{"compound": "amorphous phase of As2Se3", "system": "reaction As-As + HF → As-F + H-As of one molecule with one As-As bond, at one 2.46 Å bond picked as typical, with the attacked As bonded to 2 Se and 1 As, and the leaving As to 2 Se and 1 As at angles of 88° and 105° to the bond, in the product", "method": "r2SCAN+rVV10", "remark": "a learned potential made the glass", "Bader charge of the attacked As [e]": 0.94, "Bader charge of the leaving As [e]": 0.62, "Bader charge of the molecule's F [e]": -0.72, "Bader charge of the transferred H [e]": -0.21}